DFT results

With a search for surface states (r2SCAN), we obtain for Lu2Te4O11 (C2/c, #15) (face: (1 0 1)) a computed part of the gap that surface states fill of 0.00 eV, a computed reach of filled surface states into the gap of 0.00 eV and a computed reach of empty surface states into the gap of 0.00 eV.
With a search for surface states (r2SCAN), we obtain for SrCaSn (Pnma) (face: (0 1 0)) a computed part of the gap that surface states fill of 0.08 eV, a computed reach of filled surface states into the gap of 0.08 eV and a computed reach of empty surface states into the gap of 0.00 eV.